Computed values

Within r2SCAN with HSE06 band edges, an oxygen self-interstitial in ferroelectric lithium niobate [R3c] (remark: further charges may be stable) is found to have a zero-phonon energy for hole capture at a centre of charge -2 of 2.52 eV, a Franck–Condon shift for hole capture at charge -2 of 1.13 eV, a vertical emission energy for radiative hole capture by the -2 state of 1.39 eV and a PL band width W(300 K) for hole capture by the -2 state of 0.64 eV.
Niobium on the hafnium site in Lu<sub>4</sub>Hf<sub>3</sub>O<sub>12</sub> [P-1] (site 1a: 0 0 0) was studied in r2SCAN with HSE06 band edges, where its zero-phonon energy for hole capture at a centre of charge 0 equals 4.17 eV, its Franck–Condon shift for hole capture at charge 0 equals 1.07 eV, its average phonon energy for hole capture in charge state 0 equals 71 meV, its Huang–Rhys factor (lower bound) for hole capture in the 0 charge state equals 15.0, its classical NMP hole-capture barrier (initial charge state 0) equals 2.24 eV and its vertical emission energy for radiative hole capture by the 0 state equals 3.10 eV.
Vanadium on the silicon site in tribarium silicate [I4/mcm] was studied in r2SCAN with HSE06 band edges, where its zero-phonon energy for hole capture at a centre of charge 0 equals 2.95 eV, its Franck–Condon shift for hole capture at charge 0 equals 1.18 eV, its average phonon energy for hole capture in charge state 0 equals 77 meV, its Huang–Rhys factor (lower bound) for hole capture in the 0 charge state equals 15.4, its classical NMP hole-capture barrier (initial charge state 0) equals 0.67 eV and its vertical emission energy for radiative hole capture by the 0 state equals 1.77 eV.
Within DFT-HSE06, sulfur on the molybdenum site in rhombohedral molybdenum disulfide (remark: further charges may be stable) is found to have a zero-phonon energy for hole capture at a centre of charge -1 of 0.67 eV, a Franck–Condon shift for hole capture at charge -1 of 0.04 eV, a vertical emission energy for radiative hole capture by the -1 state of 0.63 eV and a PL band width W(300 K) for hole capture by the -1 state of 0.10 eV.